AuAgK4P2 (space group C2/m, #12) / r²SCAN with spin–orbit coupling / energy separation of the spin-split valence bands 0.00 meV / valence-band spin-splitting coefficient α 0.00 eV Å / spin splitting ΔCB 0.00 meV / conduction-band spin-splitting constant α 0.00 eV Å
NaBiWMoO8 (space group I-4) / r²SCAN with spin–orbit coupling / energy separation of the spin-split valence bands 14 meV / spin splitting ΔCB 460 meV
K2CdSbH (space group P21/m) / r²SCAN with spin–orbit coupling / energy separation of the spin-split valence bands 0.00 meV / valence-band spin-splitting coefficient α 0.00 eV Å / spin splitting ΔCB 0.00 meV / conduction-band spin-splitting constant α 0.00 eV Å
In2YTlBr6 (space group R3, #146) / r²SCAN with spin–orbit coupling / energy separation of the spin-split valence bands 8 meV / valence-band spin-splitting coefficient α 0.13 eV Å / spin splitting ΔCB 140 meV
C4H8ClNO2S (space group P21/c) / r²SCAN with spin–orbit coupling / energy separation of the spin-split valence bands 0.00 meV / valence-band spin-splitting coefficient α 0.00 eV Å / spin splitting ΔCB 0.00 meV / conduction-band spin-splitting constant α 0.00 eV Å
GaYI4 (space group C2/m, #12) / r²SCAN with spin–orbit coupling / energy separation of the spin-split valence bands 0.00 meV / valence-band spin-splitting coefficient α 0.00 eV Å / spin splitting ΔCB 0.00 meV / conduction-band spin-splitting constant α 0.00 eV Å
C14H8Cl4N2OS (space group P-1, #2) / r²SCAN with spin–orbit coupling / energy separation of the spin-split valence bands 0.00 meV / valence-band spin-splitting coefficient α 0.00 eV Å / spin splitting ΔCB 0.00 meV / conduction-band spin-splitting constant α 0.00 eV Å
Y2Zr2O5Se2 (space group I4/mmm) / r²SCAN with spin–orbit coupling / energy separation of the spin-split valence bands 0.00 meV / valence-band spin-splitting coefficient α 0.00 eV Å / spin splitting ΔCB 0.00 meV / conduction-band spin-splitting constant α 0.00 eV Å
SeBr3Cl (space group Pmn21, #31) / r²SCAN with spin–orbit coupling / energy separation of the spin-split valence bands 14 meV / valence-band spin-splitting coefficient α 0.24 eV Å / spin splitting ΔCB 0.00 meV
SrCdAsI (space group R-3m) / r²SCAN with spin–orbit coupling / energy separation of the spin-split valence bands 0.00 meV / valence-band spin-splitting coefficient α 0.00 eV Å / spin splitting ΔCB 0.00 meV / conduction-band spin-splitting constant α 0.00 eV Å
CdBiI (space group P21/m, #11) / r²SCAN with spin–orbit coupling / energy separation of the spin-split valence bands 0.00 meV / valence-band spin-splitting coefficient α 0.00 eV Å / spin splitting ΔCB 0.00 meV / conduction-band spin-splitting constant α 0.00 eV Å
Ga2CaTeO6 (space group C2/c, #15) / r²SCAN with spin–orbit coupling / energy separation of the spin-split valence bands 0.00 meV / valence-band spin-splitting coefficient α 0.00 eV Å / spin splitting ΔCB 0.00 meV / conduction-band spin-splitting constant α 0.00 eV Å
Sr2BiGaS5 (space group Cmc21) / r²SCAN with spin–orbit coupling / energy separation of the spin-split valence bands 2 meV / spin splitting ΔCB 52 meV / conduction-band spin-splitting constant α 0.43 eV Å
ReWScRa4O12 (space group R3m, #160) / r²SCAN with spin–orbit coupling / energy separation of the spin-split valence bands 0.00 meV / spin splitting ΔCB 14 meV / conduction-band spin-splitting constant α 0.10 eV Å
Cs6O2Te (space group P31m, #157) / r²SCAN with spin–orbit coupling / energy separation of the spin-split valence bands 0.00 meV / spin splitting ΔCB 0.00 meV
C8H8Br2F2 (space group P21/c, #14) / r²SCAN with spin–orbit coupling / energy separation of the spin-split valence bands 0.00 meV / valence-band spin-splitting coefficient α 0.00 eV Å / spin splitting ΔCB 0.00 meV / conduction-band spin-splitting constant α 0.00 eV Å
Rb2TeS2 (space group Cmc21, #36) / r²SCAN with spin–orbit coupling / energy separation of the spin-split valence bands 0.00 meV / spin splitting ΔCB 17 meV / conduction-band spin-splitting constant α 0.56 eV Å
SrBa2Li4As4 (space group Immm, #71) / r²SCAN with spin–orbit coupling / energy separation of the spin-split valence bands 0.00 meV / valence-band spin-splitting coefficient α 0.00 eV Å / spin splitting ΔCB 0.00 meV / conduction-band spin-splitting constant α 0.00 eV Å
C16H14N4S2 (space group Pc) / r²SCAN with spin–orbit coupling / energy separation of the spin-split valence bands 0.00 meV / spin splitting ΔCB 0.00 meV
GaS2BrO8 (space group C2/m, #12) / r²SCAN with spin–orbit coupling / energy separation of the spin-split valence bands 0.00 meV / valence-band spin-splitting coefficient α 0.00 eV Å / spin splitting ΔCB 0.00 meV / conduction-band spin-splitting constant α 0.00 eV Å
Mg(IO3)2·4H2O (space group P21/c, #14) / r²SCAN with spin–orbit coupling / energy separation of the spin-split valence bands 0.00 meV / valence-band spin-splitting coefficient α 0.00 eV Å / spin splitting ΔCB 0.00 meV / conduction-band spin-splitting constant α 0.00 eV Å
C7H5Cl2NS (space group P21/c, #14) / r²SCAN with spin–orbit coupling / energy separation of the spin-split valence bands 0.00 meV / valence-band spin-splitting coefficient α 0.00 eV Å / spin splitting ΔCB 0.00 meV / conduction-band spin-splitting constant α 0.00 eV Å
AgTl2KF8 (space group Pmmm, #47) / r²SCAN with spin–orbit coupling / energy separation of the spin-split valence bands 0.00 meV / valence-band spin-splitting coefficient α 0.00 eV Å / spin splitting ΔCB 0.00 meV / conduction-band spin-splitting constant α 0.00 eV Å
TcMg3H7 (space group P63/mmc, #194) / r²SCAN with spin–orbit coupling / energy separation of the spin-split valence bands 0.00 meV / valence-band spin-splitting coefficient α 0.00 eV Å / spin splitting ΔCB 0.00 meV / conduction-band spin-splitting constant α 0.00 eV Å